Computed values

- gaseous WO2(NH2)2, name: diamidodioxotungsten: ωB97M-V//ωB97X-D3(BJ) N 2p share of the orbital emptied by vertical ionization 90 %, O 2p share of the orbital emptied by vertical ionization 9 %, root-mean-square radius of the orbital emptied by vertical ionization 1.9 Å
- dissociation of an isolated TiCl3(NCO) molecule into TiCl2(NCO) and Cl⁻ upon capture of a free electron: PBE0-D3(BJ)//ωB97X-D3(BJ) (remark: not checked against measurements) thermochemical threshold energy at 0 K 0.34 eV
- N on O's site in amorphous InGaZnO4, charge +1, as N bonded to an O, with O bonded to Zn at 1.93 Å, Zn at 2.14 Å, In at 2.53 Å, and N bonded to Ga at 1.89 Å, In at 2.11 Å, Zn at 2.19 Å: r²SCAN (remark: a learned potential made the glass) O-N bond length 1.527 Å, highest harmonic wavenumber of the defect's atoms, with the host held 778 cm-1, Bader charge of that O -0.87 e, Bader charge of that N -0.89 e
- reaction Al(N(CH3)2)* + H* → Al* + HN(CH3)2* on Al-terminated θ-CuAl2(001): rev-vdW-DF2 (remark: this method puts whole depositions too far uphill) reaction energy (each species adsorbed separately) -0.12 eV
- ZrO2:Ba (Pca2₁, 3.12% cation-site substitution, 1.56% of O sites vacant for charge balance), (001) film, +1% biaxial strain, one Zr31BaO63 SQS, lowest-barrier unconstrained switching path found, 32 f.u.: HSE06 on r2SCAN+rVV10 geometries (remark: not checked against measurements) switching barrier 21.0 meV per formula unit
- surface-bound Al(N(CH3)2)3 on Al3Sc (111), Al/Sc-terminated: r2SCAN+rVV10//rev-vdW-DF2 (remark: the same calculation in rev-vdW-DF2 missed its lab check) adsorption energy (negative if bound) -2.13 eV, formation energy (against Al(s), CH4(g), NH3(g) and H2(g)) 3.59 eV
- Si–Ge bond cleavage in SiH2(GeH3)-GeH3 (SiGe cluster model) by OH⁻ and N(CH3)4⁺ in aqueous solution, 3 additional explicit water molecules, 1 M preassociated etchant, associative pathway: ωB97M-V/SMD//B3LYP-D4 (remark: this method missed its lab check) electronic energy of the reactant complex relative to the separated reactants -28.5 kJ/mol, electronic energy of the first intermediate relative to the separated reactants (adduct) -46.6 kJ/mol, electronic energy of the second intermediate relative to the separated reactants (with the bond broken and a new group on the center) -53.9 kJ/mol, electronic energy of the third transition state relative to the separated reactants (H transfer) -30.9 kJ/mol, electronic energy of the product complex relative to the separated reactants -111.7 kJ/mol
- amorphous Si2N2O with 1.7 NH2, 3.4 OH and 3.4 NH per nm², recoil ejection of NH2 from the surface, kick along the outward normal to the group NH2 as a whole, which has 1 N-Si bond to the surface and whose N lies 0.66 Å below the highest atom, 1.18 nm² cell at 0 K, one trajectory after a recoil of 5.7 eV: r2SCAN molecular dynamics (remark: a learned potential made the glass) greatest force pulling the NH2 back 4.58 eV/Å, rise of the NH2 at the greatest force 0.440 Å, angle of its flight from the normal (as the NH2 comes clear) 23 degrees, kinetic energy of its lateral motion (as the NH2 comes clear) 0.04 eV, kinetic energy of its rotation and vibration (as the NH2 comes clear) 0.08 eV, kinetic energy of the slab (as the NH2 comes clear) 0.24 eV
- freestanding (111)-oriented ZrO2 thin film 3 cation layers thick, cut from the ferroelectric orthorhombic Pca2_1 phase, polar axis along c, 1×2 supercell, 1 O²⁻ transferred from the negative to the positive surface per 92 Å²: one-shot HSE06 on r2SCAN+rVV10 orbitals and geometries (remark: not checked against measurements) surface energy (mean of both faces) 1.2 J/m², energy relative to the bulk monoclinic (P21/c) phase 619.1 meV per cation, energy of the crystal that it was cut from relative to the bulk monoclinic (P21/c) phase 62.4 meV per cation, energy change from the bare film (per pair of charges put on the faces, negative if favorable) -0.264 eV, change in ionisation energy from the bare film (from the bulk band edge, mean of both faces) -0.14 eV
- Ru(0001), with a quarter layer of O in hcp hollows (2×2), surface Ru atom (bonded to H and 9 Ru, and to N and Si of the adsorbate; 1.1 Å below the adsorbate-free surface's top heavy atom; one of 2 alike) beside reacted trisilylamine (split into H4NSi3 (on O and Ru) and 5 × H (on Ru)), coverage 0.99 per nm²: r2SCAN ΔSCF on r2SCAN+rVV10 geometries (remark: its lab check passed, but had no case like this; other products may be lower) core-level Ru 3d5/2 binding energy (from the Fermi level, calibrated to one measured line) 279.91 eV, core-level Ru 3d5/2 binding-energy shift (relative to the substrate's own line) -0.08 eV, initial-state part of the Ru 3d5/2 shift (relative to the substrate's own line) -0.07 eV, final-state (screening) part of the Ru 3d5/2 shift (relative to the substrate's own line) -0.01 eV
- gas-phase reaction IrCl(CO)2 + SiH4 → IrH(CO)2 + SiH3Cl: PBE0-D3(BJ) (remark: not checked against measurements) reaction enthalpy at 298 K 32.3 kJ/mol, reaction entropy at 298 K and 1 bar 23 J/(mol K)
- (110) surface of molybdenum with a 2×1 superstructure of oxygen in threefold hollows at half-monolayer coverage, C atom (in CH3; bonded to 3 H, and to 3 Mo of the surface) of reacted GaMe3 (split into C2H6Ga (on O) and CH3 (on Mo)), surface concentration Γ = 0.89 nm⁻²: r2SCAN on r2SCAN+rVV10 geometries (remark: other products may be lower) Bader charge of C (ground state) -0.55 e, Bader charge of C (with the core hole, counting its charge) -1.25 e, adsorbate's gain of Bader electrons with the core hole (which overstates the charge transfer) 0.56
- diplatinum silicide (Pt2Si) in I4/mmm, (213) face, outer planes as cut: Pt/Si/Pt/Pt at depths of 0.0/0.3/0.7/1.3 Å, axes: 4.0 × 4.0 × 6.0 Å: r2SCAN+rVV10//rev-vdW-DF2 (remark: not checked against measurements) surface energy 1.8 J/m²
- GeSi3 in P-4m2, Y on Si's site, an ordered alloy, on the 2g site with 2 Si + 2 Ge neighbours at a mean 2.38 Å: r²SCAN distance from the Y atom to its nearest neighbour, Ge (charge +1) 2.68 Å, displacement of the Y atom from the lattice site (charge +1) 0.95 Å, distance from the Y atom to its nearest neighbour, Si (charge 0) 2.65 Å, displacement of the Y atom from the lattice site (charge 0) 1.42 Å, distance from the Y atom to its nearest neighbour, Si (charge -1) 2.79 Å, displacement of the Y atom from the lattice site (charge -1) 0.95 Å
- bare cubic TaN(100), distorted versus amorphous SiO2 with 4.1 OH per nm², initial uptake of HfI4 with no inhibitor, precursor at 10 Pa: transition-state theory on r2SCAN+rVV10 (no better than guessing on published processes) (remark: this method missed its lab check on sticking probabilities; first steps on ideal surfaces, not a film's selectivity; one patch of a glass that a learned potential made; the reference surface relaxed to a lower form; the slab has a lower form; this approach missed its lab check on selectivity; uptake on TaN(100) may be too high) log10 of the uptake rate on TaN(100) over that on SiO2 (150 °C) 0.0, log10 of the uptake rate on TaN(100) over that on SiO2 (250 °C) 0.0, log10 of the uptake rate on TaN(100) over that on SiO2 (350 °C) 0.0
- reaction Rh(MeCp)(chd)* → Rh(cyclo[C(CH2)CHCHCHCH])(chd)* + H* on Rh(111), chd: 1,3-cyclohexadiene: harmonic transition-state theory on optB88-vdW//rev-vdW-DF2 (remark: the same calculation in rev-vdW-DF2 missed its lab check on barriers) log10 of the forward rate constant in s⁻¹ (200 °C) 9.2, log10 of the forward rate constant in s⁻¹ (300 °C) 9.9, log10 of the forward rate constant in s⁻¹ (400 °C) 10.3, log10 of the backward rate constant in s⁻¹ (300 °C, per site at unit coverages) -8.3, log10 of the reaction probability per collision from the gas (300 °C) 0.0